{"formula": "Dy2O3", "sg": "Ia-3, no. 206", "case": "Na(Dy) defect, Wyckoff 8a site, 6-fold coordinated by O, mean neighbour distance 2.28 Å", "xc": "HSE", "distance from the Na atom to its nearest neighbour, O (charge -2) [Å]": 2.42, "displacement of the Na atom from the lattice site (charge -2) [Å]": 0.02}
{"formula": "HfZrO4", "sg": "Cmmm", "case": "Na on Zr's site", "xc": "r²SCAN", "remark": "this charge state isn't settled", "distance from the Na atom to its nearest neighbour, O (charge +1) [Å]": 2.13, "displacement of the Na atom from the lattice site (charge +1) [Å]": 0.26}
{"formula": "Zn2SnO4", "sg": "P4122", "case": "Na on Zn's site, on the 4a site with 6 O neighbours at a mean 2.12 Å", "xc": "r²SCAN", "distance from the Na atom to its nearest neighbour, O (charge 0) [Å]": 2.20, "displacement of the Na atom from the lattice site (charge 0) [Å]": 0.03}